Task: estimate the r2SCAN on r2SCAN+rVV10 geometries result for a vacuum-separated ZrO2 (101) slab containing 12 cation planes and constructed from the nonpolar orthorhombic structure (space group Pbcn) (indexed on a 5.0 × 5.6 × 5.2 Å cell, bare) (remark: not checked against measurements; the Pbcn crystal isn't quite a minimum; the film left that phase as it relaxed, and what it became depends on the search).
Answer: slab energy in excess of the bulk crystal divided by the total area of both surfaces 1.071 J m⁻², energy measured from that of the bulk P21/c monoclinic structure 351.7 meV per cation and absolute difference in E_vac between the top and bottom surfaces 0.00 eV

Q: What does LDA on r2SCAN+rVV10 geometries give for a substrate-free film of 4 cation planes cleaved parallel to (111) from a rhombohedral HfO2 crystal (R3) (indexed on a 5.1 × 5.1 × 5.1 Å cell, bare, faces named by its polarization as cut) (remark: not checked against measurements; the film left that phase as it relaxed, and what it became depends on the search)?
A: The slab energy in excess of the bulk crystal divided by the total area of both surfaces is 1.211 J m⁻², the energy measured from that of the bulk P21/c monoclinic structure is 599.1 meV per cation and the vacuum level of the positively polarized surface relative to the negatively polarized surface is -1.63 eV.

Q: What does HSE06 on r2SCAN+rVV10 geometries give for an isolated slab with 8 metal-atom layers built from bulk ferroelectric Pca21 Hf0.5Zr0.5O2 in the (101) orientation (polar axis c, Hf and Zr in alternate planes, at +3% biaxial strain, bare) (remark: not checked against measurements; includes the effect of the field from its faces' net charge; it may have no barrier to the lower form; only metastable)?
A: The (E_slab − N·E_bulk)/(2A), with E_bulk at the same strain as the slab is 1.585 J m⁻² and the energy relative to the unstrained bulk monoclinic (P21/c) phase is 610.2 meV per cation.